Ge2Sn4Se5Te (P3m1), +1.5% shear strain between [1-100] and [11-20] by N12 -> energy relative to the unstrained cell 0.522 meV/atom, shear stress 0.417 GPa
Ti2CuAl (#11), +1.2% axial strain in the [100] direction by PET-MAD-S 1.6 (machine-learned potential) -> energy relative to the unstrained cell 0.433 meV/atom, uniaxial stress, positive in tension 0.766 GPa